| Formula | Space group | Case | Functional | Remark | Work function φ [eV] |
|---|---|---|---|---|---|
| CuGaOS(11-20) surface | P3m1, #156 | 5.2 Å thick film | PBEsol+D3(BJ) | doubtful | 4.89 |